DFT results

Formula & Symmetry & Method & Remark & Formation enthalpy [eV per atom] \\
\hline
NiZrO$_3$ & R$\bar{3}$, No. 148 & TM & doubtful: it includes the strain energy of another functional's geometry & -2.3 \\